| Compound | Functional | C44 [GPa] | Largest normal-mode wavenumber at the simulation cell's Brillouin-zone center [cm⁻¹] | experiment |
|---|---|---|---|---|
| rhombohedral Bi | PET-OMat-S (machine-learned potential) | 6.71 | 93.16 | C44 11.3 GPa (single crystal, 293 K, ultrasonic) |